First-principles data

Task: estimate the optB88-vdW result for the neutral V_Se defect (3-fold site) in rhombohedral Rh6LaSe8 [R-3, #148] (30-atom cell, from the pure elements) (remark: doubtful: it includes the strain energy of another functional's geometry).
Answer: energy of formation 1.77 eV

Q: What does r2SCAN meta-GGA give for tetragonal Pt5Pd4 [I4/mmm, #139]?
A: The bulk elastic modulus is 234 GPa.

Task: estimate the PET-MAD-S 1.6 (machine-learned potential) result for the neutral V_W defect in orthorhombic MoW2NbB4 [Amm2, #38] (24-atom cell, from the pure elements).
Answer: energy of formation 1.96 eV

Q: What does HSE06 hybrid DFT give for Os substituting for Fe in Nb2V3Fe [R-3m] (1 in 4)?
A: The density of electronic states g(E) within roughly 0.4 eV on either side of the Fermi level is 0.528 states/eV per atom.